DFT results

When a neutral missing copper atom (next to 1 As, 4 Cu and 4 Sb) in Cu$_{4}$SbAs (P4mm, tetragonal) (pure-element reservoirs, 24-atom supercell) is calculated with DFT (PBE) (remark: doubtful: it includes the strain energy of another functional's geometry), the energy of formation is -0.25 eV.

We ran DFT (PBE) on a neutral O vacancy (site 4 of 4) in HfZr2TiO8 (Cmm2) (24-atom cell, from the pure elements) (remark: doubtful: it includes the strain energy of another functional's geometry) and found that its energy of formation is 6.35 eV.